First-principles data

With LDA on r²SCAN+rVV10 geometries, we obtain for a free-standing (111) slab of polar orthorhombic (Pca21) HfO2 with 5 cation layers (45 Å² surface cell with 1 × (3 O removed, 2 N substituted in) on each side, polar along [001]) (remark: not checked against measurements; includes the effect of the field from its faces' net charge) an excess energy normalised to surface area, averaged over both sides, taking the crystal and free NH3 and H2O at 0 K as zero of 3.536 J m⁻², an E_form referenced to monoclinic P21/c bulk and free molecular NH3 and H2O at 0 K of 1039.8 meV per cation and a formation energy from the clean slab per 2 N substituted for 3 O (NH3 consumed, H2O released, negative if exothermic) of 5.234 eV. Calculations on a freestanding (001)-oriented tetragonal ZrO2 (P42/nmc) thin film with a thickness of 6 cation layers (indices based on a 3.6 × 3.6 × 5.2 Å unit cell, F substituted for 1 O per 26 Å² on each face, 2 F per O removed) with r²SCAN+rVV10 (remark: not checked against measurements; the film left that phase as it relaxed, and what it became depends on the search) yield an excess energy normalised to surface area, averaged over both sides, taking the crystal and free HF and H2O at 0 K as zero of -0.025 J m⁻², an E_form referenced to monoclinic P21/c bulk and free molecular HF and H2O at 0 K of 54.1 meV per cation, a substitution energy per O replaced with 2 F, relative to the clean slab, with HF as reactant and H2O as by-product (negative if exothermic) of -2.700 eV and an absolute vacuum-level difference between the two surfaces of 0.00 eV. With one-shot HSE06 on r²SCAN+rVV10 orbitals and geometries, we obtain for a free-standing (112) film of 8 cation layers cut from tetragonal (P42/nmc) Hf0.5Zr0.5O2 (indexed on a 3.6 × 3.6 × 5.2 Å cell, Hf and Zr in alternate planes, bare) (remark: not checked against measurements; the film left that phase as it relaxed, and what it became depends on the search) a surface excess energy per unit area relative to the parent crystal, averaged over both sides of 1.391 J m⁻² and an energy with respect to the bulk monoclinic (P21/c) phase of 523.8 meV per cation.